HSE run on a C vacancy near the interface of SiO2 on 4H-SiC(11-20), 0.8 Å into the 4H-SiC from interface 2, at a site bonded to 1 O + 3 Si (remark: one site in one model; the defect moves or rebonds away from this site; includes a wider rearrangement of the stack; this method missed its lab check) finished: +2/0 CTL referenced to the 4H-SiC VBM = 2.19 eV, thermodynamic charge-transition level ε(+2/0) below the conduction-band minimum of 4H-SiC = 0.94 eV, trap energy ET − EV for the +2/0 transition, with respect to the a-SiO2 valence band = 4.30 eV, thermodynamic transition level (+2/0), energy below the conduction band minimum of amorphous SiO2 = 3.17 eV